First-principles data

| Formula | Space group | Case | Method | Electron effective mass m* [m0] |
|---|---|---|---|---|
| tetragonal yttrium aluminum nitride (YAlN$_{2}$) | P-4m2 | - | mBJ | 0.36 |
| GaI3O9 | P63 | - | GGA-PBE | 0.86 |
| monoclinic tin silicide (SnSi$_{5}$) | C2/m | - | r²SCAN | 0.27 |
| hexagonal Al$_{2}$SeS | P-6m2 | +1.5% biaxial strain in the (0001) plane | LDA | 0.66 |